Computed values

[r2SCAN+U] nickel(II) tungstate (P2/c): overpotential of oxygen evolution = 1.03 V, free energy of the step from OH to O = 2.26 eV, free energy of adsorbed OH = 2.11 eV, distance from 1.6 eV of the free energy of the step from OH to O = 0.66 eV
[r2SCAN+U] HgFe2O4 (Fd-3m): overpotential of oxygen evolution = 0.95 V, free energy of the step from OH to O = 2.18 eV, free energy of adsorbed OH = 1.58 eV
[r2SCAN+U] wolframite-type MnMoO4 (P2/c): overpotential of oxygen evolution = 0.92 V, free energy of the step from OH to O = 2.15 eV, free energy of adsorbed OH = 1.21 eV, distance from 1.6 eV of the free energy of the step from OH to O = 0.55 eV
[r²SCAN] SrRu2O6 (P-31m): overpotential of oxygen evolution = 0.65 V, free energy of the step from OH to O = 1.16 eV, free energy of adsorbed OH = 0.85 eV, distance from 1.6 eV of the free energy of the step from OH to O = 0.44 eV
[r2SCAN+U] Na2CoSiO4 (Pc): overpotential of oxygen evolution = 0.90 V, free energy of the step from OH to O = 2.13 eV, free energy of adsorbed OH = 0.43 eV, distance from 1.6 eV of the free energy of the step from OH to O = 0.53 eV
[r2SCAN+U] βII-lithium manganese orthosilicate: overpotential of oxygen evolution = 0.97 V, free energy of the step from OH to O = 2.20 eV, free energy of adsorbed OH = 0.43 eV, distance from 1.6 eV of the free energy of the step from OH to O = 0.60 eV
[r2SCAN+U] FeCrP₂O₈ (C2/m), face: (1 1 2): overpotential of oxygen evolution = 1.32 V, free energy of the step from OH to O = 2.55 eV, free energy of adsorbed OH = 1.61 eV
[r2SCAN+U] Mo₂HfMnMg₂Ba₆O₁₈ (Immm): overpotential of oxygen evolution = 0.43 V, free energy of the step from OH to O = 1.66 eV, free energy of adsorbed OH = 0.90 eV, distance from 1.6 eV of the free energy of the step from OH to O = 0.06 eV
[r2SCAN+U] Fe2GeO4 (Fd-3m): overpotential of oxygen evolution = 0.59 V, free energy of the step from OH to O = 1.82 eV, free energy of adsorbed OH = 0.37 eV
[r²SCAN] W₂MnKO₈ (P1̄): overpotential of oxygen evolution = 0.41 V, free energy of the step from OH to O = 1.64 eV, free energy of adsorbed OH = 1.14 eV, distance from 1.6 eV of the free energy of the step from OH to O = 0.04 eV
[r2SCAN+U] Rh₂MnO₄ (Fd3̄m), face: (1 0 0): overpotential of oxygen evolution = 0.71 V, free energy of the step from OH to O = 1.39 eV, free energy of adsorbed OH = 0.07 eV
[r2SCAN+U] RhFe₂BO₆ (P2₁2₁2₁): overpotential of oxygen evolution = 0.29 V, free energy of the step from OH to O = 1.52 eV, free energy of adsorbed OH = 0.45 eV
[r2SCAN+U] manganese monouranate (Imma): overpotential of oxygen evolution = 0.90 V, free energy of the step from OH to O = 2.13 eV, free energy of adsorbed OH = 1.20 eV, distance from 1.6 eV of the free energy of the step from OH to O = 0.53 eV
[r2SCAN+U] Co2V2O7 (P21/c), face: (0 1 0): overpotential of oxygen evolution = 0.75 V, free energy of the step from OH to O = 1.98 eV, free energy of adsorbed OH = 1.86 eV
[r2SCAN+U] HfCoLa₂O₆ (P2₁/c): overpotential of oxygen evolution = 0.37 V, free energy of the step from OH to O = 1.52 eV, free energy of adsorbed OH = 0.21 eV, distance from 1.6 eV of the free energy of the step from OH to O = 0.08 eV
[r2SCAN+U] NaCrMo2O8 (C2/c): overpotential of oxygen evolution = 0.60 V, free energy of the step from OH to O = 1.28 eV, free energy of adsorbed OH = 0.83 eV, distance from 1.6 eV of the free energy of the step from OH to O = 0.32 eV
[r2SCAN+U] WNi₆O₉ (R3̄): overpotential of oxygen evolution = 0.78 V, free energy of the step from OH to O = 1.41 eV, free energy of adsorbed OH = 0.56 eV, distance from 1.6 eV of the free energy of the step from OH to O = 0.19 eV
[r²SCAN] MnWO4 (P2/c): overpotential of oxygen evolution = 0.59 V, free energy of the step from OH to O = 1.82 eV, free energy of adsorbed OH = 0.78 eV, distance from 1.6 eV of the free energy of the step from OH to O = 0.22 eV
[r2SCAN+U] FeCrO₅P (Pnma): overpotential of oxygen evolution = 0.80 V, free energy of the step from OH to O = 1.33 eV, free energy of adsorbed OH = 0.45 eV, distance from 1.6 eV of the free energy of the step from OH to O = 0.27 eV
[r2SCAN+U] alpha-iron sesquioxide (R3̄c), face: (0 0 1): overpotential of oxygen evolution = 0.99 V, free energy of the step from OH to O = 2.22 eV, free energy of adsorbed OH = 1.19 eV
[r2SCAN+U with 0 eV on Mn] MgMnGeO4 (Pnma), u: Mn 0: overpotential of oxygen evolution = 0.45 V, free energy of the step from OH to O = 1.43 eV, free energy of adsorbed OH = 0.14 eV
[r2SCAN+U] rock-salt MnO (Fm-3m): overpotential of oxygen evolution = 0.79 V, free energy of the step from OH to O = 2.02 eV, free energy of adsorbed OH = 0.83 eV